When LuTaO4 in P2/c is calculated with PBE (remark: doubtful), the directionally averaged hole effective mass (harmonic mean) is 2.124 m0.
We ran LDA on lead zirconate (PbZrO3) in Amm2, orthorhombic (biaxially strained by +2% in the (001) plane) and found that its directionally averaged hole effective mass (harmonic mean) is 0.569 m0, its energy difference ΔE with respect to the unstrained lattice is 9.453 meV atom⁻¹ and its average in-plane stress (σxx + σyy)/2 (tensile > 0) is 5.279 GPa.
We ran PBE+D4 on Zn2CdMgO4 in Cm, monoclinic (biaxially strained by +1% in the (001) plane) and found that its directionally averaged hole effective mass (harmonic mean) is 0.532 m0.
We ran PBEsol on cristobalite-like boron phosphate (remark: doubtful) and found that its directionally averaged hole effective mass (harmonic mean) is 2.268 m0.
We ran PBE on hafnium silicate (HfSiO4) in P2, monoclinic (uniaxial strain ε = -0.75% along [010]) (remark: doubtful) and found that its directionally averaged hole effective mass (harmonic mean) is 2.961 m0.
We ran PBEsol on Sc2NF2Br in P-6m2, hexagonal and found that its directionally averaged hole effective mass (harmonic mean) is 1.147 m0.
When GeO2 in P6222 (on the lattice of TiO2) is calculated with PBEsol (remark: doubtful), the directionally averaged hole effective mass (harmonic mean) is 4.404 m0.
When SnPb3O4 in Pm, monoclinic (biaxially strained by -1% in the (001) plane) is calculated with LDA (remark: doubtful), the directionally averaged hole effective mass (harmonic mean) is 0.681 m0.
When WVNbO8 in Cm, monoclinic is calculated with r²SCAN, the directionally averaged hole effective mass (harmonic mean) is 2.146 m0.
We ran GLLB-SC on GeSi5C6 in P3m1, trigonal (+3% axial strain along [11-20] at fixed cross-section) and found that its directionally averaged hole effective mass (harmonic mean) is 0.624 m0.
When Ruddlesden–Popper Sr3Ti2O7 in I4/mmm (-2.4% uniaxial strain along [110]) is calculated with optB88-vdW, the directionally averaged hole effective mass (harmonic mean) is 1.451 m0.
When Nb2Zr2Pb2SrO12 in R-3m, rhombohedral is calculated with PBE, the directionally averaged hole effective mass (harmonic mean) is 1.573 m0.